{"compound": "CoBC", "space_group": "P-6m2, hexagonal", "method": "MACE-MPA-0 (machine-learned potential)", "remark": "without LO-TO splitting", "maximum zone-center phonon frequency (no LO-TO splitting) [cm^-1]": 738}
{"compound": "HfZrN2F2", "space_group": "P-4m2, tetragonal", "system": "uniaxially strained by +1% along [110]", "method": "DFT-PBEsol", "remark": "without LO-TO splitting", "maximum zone-center phonon frequency (no LO-TO splitting) [cm^-1]": 653}
{"compound": "ordered Sn0.25Si0.75", "space_group": "P-3m1, trigonal", "method": "GFN1-xTB (tight binding)", "remark": "without LO-TO splitting", "maximum zone-center phonon frequency (no LO-TO splitting) [cm^-1]": 456}
{"compound": "NbSi2C3", "space_group": "P3m1, trigonal", "method": "SevenNet-0 (machine-learned potential)", "remark": "without LO-TO splitting", "maximum zone-center phonon frequency (no LO-TO splitting) [cm^-1]": 817}